{"compound": "S", "space_group": "Pnnm, no. 58", "system": "external pressure of 6 GPa", "method": "r2SCAN+D3(BJ)", "remark": "doubtful", "hole mass (harmonic mean over directions) [m_e]": 0.990}
{"compound": "C4H10N4Se2", "space_group": "P-1, no. 2", "system": "external pressure of 4 GPa", "method": "TASK", "mean electron effective mass [electron masses]": 2.17}